Task: estimate the DFT-r2SCAN result for Au at the Σ13 (320)[001] symmetric tilt grain boundary in fcc Cu (most stable site, one solute atom per 0.69 nm²).
Answer: shortest Au-Cu distance from the solute 2.69 Å, Bader charge of the Au solute -0.51 e and Voronoi volume of the Au solute 14.2 Å³